Calculated properties

Q: What does GGA-PBE give for Al3AsSb2 [Imm2]?
A: The hole mass (harmonic mean over directions) is 0.180 m_e, the shear modulus (Hill average) is 31.80 GPa and the Young's modulus (Hill average) is 79.83 GPa.

Task: estimate the GGA-PBE result for Ge2ZrHfO6 [Pmm2] (remark: doubtful).
Answer: hole mass (harmonic mean over directions) 0.729 m_e

Q: What does GGA-PBE give for ordered RbTa0.5Nb0.5O3 [Pmm2] (remark: doubtful)?
A: The hole mass (harmonic mean over directions) is 1.644 m_e.

Q: What does GGA-PBE give for Ba2ZrTiO6 [P4/mmm] (remark: doubtful)?
A: The hole mass (harmonic mean over directions) is 1.347 m_e.

Task: estimate the GGA-PBEsol result for ordered Al0.75In0.25N [Cm] (+1.5% uniaxial strain along [010]) (remark: doubtful).
Answer: hole mass (harmonic mean over directions) 1.341 m_e

Q: What does GGA-PBEsol give for LuScSi2O7 [C2]?
A: The hole mass (harmonic mean over directions) is 2.696 m_e, the shear modulus (Hill average) is 69.69 GPa and the Young's modulus (Hill average) is 182.6 GPa.

Q: What does r2SCAN meta-GGA give for TiO2(B) [C2/m] (-1% uniaxial strain along [010]) (remark: doubtful)?
A: The hole mass (harmonic mean over directions) is 3.803 m_e.
In the lab, unstrained TiO2 (anatase, I41/amd) shows a hole mass of 0.8 m_e (298 K).

Task: estimate the GGA-PBE result for K2PtC2 [P-3m1] (remark: doubtful).
Answer: hole mass (harmonic mean over directions) 0.488 m_e